Calculated properties

Calculations on the (11-20) AuAg₂In surface (space group P-3m1) (slab thickness = 9.1 Å) with PBEsol yield an electron work function of 4.4 eV.
Calculations on SiGeSb2Se6 (space group R3) with rev-vdW-DF2 yield a bulk modulus B_0 of 28 GPa.
Calculations on I substituting for Se (next to 3 Ti) in TiSn2S2Se4 (space group P-3m1) (1 in 16) with r2SCAN+rVV10 (remark: doubtful) yield a total spin moment m_s of the cell of 0.998 μB.
With r2SCAN+SOC, we obtain for the (101) Nb₅Ga₃ surface (space group I4/mcm) (slab thickness = 6.8 Å) an electron work function of 3.9 eV.
With r2SCAN, we obtain for the (110) Zr₃CAs surface (space group Cmcm) (slab thickness = 13.3 Å) a surface energy σ of 2.3 J/m2.
Calculations on N_{C} (site 5 of 7) in Ti₃TaNb₃C₇ (space group R3m) (14.3% N-doped) with PBEsol yield a density of states N(E) averaged over approximately E_F ± 0.4 eV of 0.324 states/eV per atom.
With PBEsol, we obtain for the (010) double perovskite Ca₂FeMoO₆ surface (slab thickness = 11.0 Å) a surface energy σ of 1.1 J/m2.
Calculations on a neutral Se vacancy (site 2 of 5) in Cd3Zn3SSe5 (space group P3m1) (36-atom cell) with GW (G0W0@r2SCAN) (remark: doubtful) yield a calculated width of the largest electronic gap close to E_F of 1.726 eV.
With PET-OMat-S (machine-learned potential), we obtain for the (0001) surface of TiMo4 (space group R-3m) (13.6 Å film) a surface energy σ of 2.8 J/m2.
Calculations on the (110) CoAgCu₄ surface (space group P4mm) (slab thickness = 3.7 Å) with HISS (remark: doubtful) yield a spin polarisation in the vicinity of the Fermi level of 0.39 %.
With HSE06, we obtain for the (100) NaCa₃Bi₂H surface (space group Immm) (slab thickness = 4.6 Å) an E_vac − E_CBM of 1.9 eV.
Calculations on CaPd2SiP (space group I4mm) with PET-OMAD-S (machine-learned potential) yield a lowest zone-center optical phonon frequency (negative if imaginary) of 100.7 cm-1.
Calculations on FeRh₄ZnIn₂ (space group P4/mmm) with PBEsol yield a density of states N(E) averaged over approximately E_F ± 0.4 eV of 0.455 states/eV per atom, a spin polarisation in the vicinity of the Fermi level of -40.32 % and a maximum atom-resolved spin moment of 3.284 μB.
Calculations on the (010) surface of InGaPAs (space group Pmm2) (18.3 Å film) with r2SCAN yield a calculated smallest valence-to-conduction band gap at the same k-point of 1.031 eV.
Calculations on B_{C} in SrCO₃ (space group Ama2) (substituted fraction x = 1/6) with PBEsol+D3(BJ) yield a calculated width of the largest electronic gap close to E_F of 4.399 eV and a calculated ε(lowest unoccupied) − ε(highest occupied) of 0.178 eV.
Calculations on MgPdAuZn (space group F-43m) with PBEsol (remark: without LO-TO splitting) yield an ω_max(Γ) of 275 cm-1.
With HSE06, we obtain for Hg_{Al} (site 2 of 3) in In₄Al₃P₃As₄ (space group Cm) (substituted fraction x = 1/9) (remark: doubtful) a total spin moment m_s of the cell of 0.000 μB and a maximum atom-resolved spin moment of 0.049 μB.
With vdW-DF-cx, we obtain for a 2D slab of 1T-TaS₂ (space group P-3m1) (number of layers: 1) (remark: doubtful: it includes the strain energy of another functional's geometry) a formation energy per atom of -1.2 eV/atom.
Calculations on BaGa2Al4 (space group Cmmm) with PBEsol (remark: doubtful) yield a density of states N(E) averaged over approximately E_F ± 0.2 eV of 0.337 states/eV per atom.
Calculations on the (100) Ti₂Pt₂Pd surface (space group P4/mbm) (slab thickness = 10.9 Å) with HSE06 yield an electron work function of 4.3 eV.
With PBEsol, we obtain for AgMnSe2 (space group P-3m1) a volume per atom of 19 A^3/atom.
With HSE06, we obtain for the (010) Sc₅TiAs₆ surface (space group C2/m) (slab thickness = 5.7 Å) an electron work function of 3.7 eV.
With MACE-MPA-0 (machine-learned potential), we obtain for N_{B} in AlB2-type VB₂ (space group P6/mmm) (substituted fraction x = 1/16) a ΔE_sub of 1.8 eV.
With HSE06, we obtain for In_{Sc} in ScSnTe (space group P4/nmm) (substituted fraction x = 1/8) a density of states N(E) averaged over approximately E_F ± 0.4 eV of 0.366 states/eV per atom.